Calculated properties

Dy$_{2}$Pd$_{2}$In (P4/mbm) / r2SCAN / magnitude of the In quadrupole coupling constant 163 MHz / maximum indium nuclear quadrupole resonance (NQR) frequency 27.1 MHz